DFT results

We ran rev-vdW-DF2//r2SCAN+rVV10 on the reaction [C6H7N]* + HfCl4 → [C6H7N]·HfCl4* at a full inhibitor layer of aniline (bound by aniline → C6H6N* + H*; 1.7 per nm²) on bare amorphous HfO2 (1.19 nm² cell) (remark: not checked against measurements; one patch of a glass that a learned potential made) and found that its reaction energy (from the separated reactants to the adsorbed products) is -1.41 eV and its reaction energy (from the separated reactants to the separated products) is 1.04 eV.
We ran transition-state theory on rev-vdW-DF2//r2SCAN+rVV10 on the reaction [C5H4N]* + MoO2Cl2 → Cl* + [C5H4N]MoO2Cl* at a full inhibitor layer of pyridine (bound by pyridine → C5H4N* + ½ H2; 4.2 per nm²) on bare Pt(111) (1.67 nm² cell, gas at 10 Pa) (remark: not checked against measurements; an unconfirmed saddle; the adsorbed precursor is ionized, so this holds only at about one per cell; with estimated vibrations) and found that its log10 of the rate constant of the reaction from the adsorbed state in s⁻¹ (400 °C) is -2.2.
We ran transition-state theory on optB88-vdW//r2SCAN+rVV10 on the reaction Ru(tmm)(CO)3 → Ru(tmm)(CO)2* + CO* (Ru(tmm)(CO)3 = tricarbonyl(trimethylenemethane)ruthenium) at a full inhibitor layer of butanoic acid (bound by nPrCOOH → C4H7O2* + ½ H2; 5.6 per nm²) on clean TiN (100) facet (1.78 nm² cell, gas at 10 Pa) (remark: not checked against measurements; from a constrained structure, not a true saddle; its electronic state is in doubt; the final products' energy is unknown; with estimated vibrations) and found that its log10 of the net rate per site in s⁻¹, ignoring competing reactions (150 °C) is -53.1, its log10 of the net rate per site in s⁻¹, ignoring competing reactions (250 °C) is -43.4 and its log10 of the net rate per site in s⁻¹, ignoring competing reactions (350 °C) is -36.8.
When MoCl5 adsorbed on a full inhibitor layer of hexanethiol (bound by HexSH → C6H13S* + ½ H2; 5.9 per nm²) on clean Mo(110) (1.54 nm² cell, gas at 10 Pa) is calculated with transition-state theory on rev-vdW-DF2//r2SCAN+rVV10 (remark: not checked against measurements; each molecule is taken to wait as the bound ion; the adsorbed precursor is ionized, so this holds only at about one per cell; with estimated vibrations), the log10 of the equilibrium fractional coverage by the intact molecule, ignoring reactions (400 °C) is -5.3.
When the reaction O-H* + HfCl4 → O-HfCl3* + HCl at a full inhibitor layer of butylphosphonic acid (bound by BuPO3H2 + OH* → PC4H10O3* + H2O; 1.4 per nm²) on model native oxide of W: a-WO<sub>3</sub>, 4.1 OH nm⁻² (1.46 nm² cell) is calculated with r2SCAN+rVV10 (remark: one patch of a glass that a learned potential made), the Bader charge of the reacting H atom at the transition state is 0.50 e, the Bader charge of the reacting Hf atom at the transition state is 2.54 e and the Bader charge of the reacting Cl atom at the transition state is -0.54 e.
When the reaction Ta(NtBu)(NMe2)3 → C10H26N4Ta* + H* (by C-H scission; Ta(NtBu)(NMe2)3 = (tert-butylimido)tris(dimethylamido)tantalum) at a full inhibitor layer of butanethiol (bound by BuSH → C4H9S* + ½ H2; 6.1 per nm²) on clean W(110) (1.48 nm² cell, gas at 10 Pa) is calculated with transition-state theory on r2SCAN+rVV10 (remark: not checked against measurements; from a constrained structure, not a true saddle; the final products' energy is unknown; with estimated vibrations), the log10 of the net rate per site in s⁻¹, ignoring competing reactions (150 °C) is -77.1, the log10 of the net rate per site in s⁻¹, ignoring competing reactions (250 °C) is -63.7 and the log10 of the net rate per site in s⁻¹, ignoring competing reactions (350 °C) is -54.5.
We ran HSE06-D3(BJ)//r2SCAN+rVV10 on bis(cyclopentadienyl)nickel adsorbed on a-SiO<sub>2</sub> with an OH site density of 4.1 sites/nm² (1.45 nm² cell) (remark: not checked against measurements; one patch of a glass that a learned potential made; the slab has a lower form) and found that its molecular adsorption energy (negative if bound) is -0.94 eV.
When the reaction C4H9S* → C4H9* + S* at a full inhibitor layer of butanethiol (bound by BuSH → C4H9S* + H*; 5.1 per nm²) on bare C54 TiSi<sub>2</sub>(001) surface (1.57 nm² cell) is calculated with transition-state theory on r2SCAN+rVV10 (remark: this method missed its lab check on layers' densities and losses; the slab has a lower form; with estimated vibrations), the Arrhenius activation energy of the forward reaction (250 °C) is 0.92 eV, the log10 of the prefactor of the forward reaction in s⁻¹ (250 °C) is 13.7, the log10 of the rate constant of the forward reaction in s⁻¹ (250 °C) is 4.8 and the log10 of the forward rate per site in s⁻¹, ignoring the reverse reaction (250 °C) is 4.8.
When HfCl4 adsorbed on a full inhibitor layer of methanesulfonic acid (bound by MeSO3H → CH3SO3* + ½ H2; 5.7 per nm²) on clean Ru(0001) (1.57 nm² cell, gas at 10 Pa) is calculated with transition-state theory on rev-vdW-DF2//r2SCAN+rVV10 (remark: not checked against measurements; with estimated vibrations), the log10 of the equilibrium fractional coverage by the intact molecule, ignoring reactions (250 °C) is -0.5.
We ran transition-state theory on rev-vdW-DF2//r2SCAN+rVV10 on the reaction [C6H6N]* + Hf(MeCp)2Me(OMe) → Me* + [C6H6N]Hf(MeCp)2(OMe) (Hf(MeCp)2Me(OMe) = methoxo(methyl)bis(methylcyclopentadienyl)hafnium) at a full inhibitor layer of aniline (bound by aniline → C6H6N* + ½ H2; 5.4 per nm²), less one molecule per cell, on bare Cu(111) (1.48 nm² cell, gas at 10 Pa) (remark: not checked against measurements; a surface atom is drawn up, over an unknown barrier; from a constrained structure, not a true saddle; the separated products may be too high; the top may be a constrained point on the way into the layer; with estimated vibrations) and found that its log10 of the net rate per site in s⁻¹, ignoring competing reactions (150 °C) is -23.6, its log10 of the net rate per site in s⁻¹, ignoring competing reactions (250 °C) is -19.7 and its log10 of the net rate per site in s⁻¹, ignoring competing reactions (350 °C) is -17.1.
When SiHCl3 adsorbed on Ge(100)-(2×1), with one H on each dimer atom (1.28 nm² cell) is calculated with transition-state theory on HSE06-D3(BJ)//r2SCAN+rVV10 (remark: not checked against measurements), the log10 of the rate constant of molecular desorption in s⁻¹ (150 °C) is 11.8 and the log10 of the rate constant of molecular desorption in s⁻¹ (250 °C) is 12.6.
When the reaction O-H* + HfCl4 → O-HfCl3* + HCl at a full inhibitor layer of bis(dimethylamino)dimethylsilane (bound by SiMe2(NMe2)2 + H* → SiC4H12N* + C2H7N; 2.0 per nm²) on amorphous MoO3 with 4.1 OH per nm² (a model of molybdenum's native oxide) (1.46 nm² cell, gas at 10 Pa) is calculated with transition-state theory on r2SCAN+rVV10 (remark: not checked against measurements; from a constrained structure, not a true saddle; one patch of a glass that a learned potential made; the products lie above the transition state; the separated products may be too high; the top may be a constrained point on the way into the layer; with estimated vibrations), the log10 of the net rate per site in s⁻¹, ignoring competing reactions (150 °C) is 3.2, the log10 of the net rate per site in s⁻¹, ignoring competing reactions (250 °C) is 3.3 and the log10 of the net rate per site in s⁻¹, ignoring competing reactions (350 °C) is 3.2.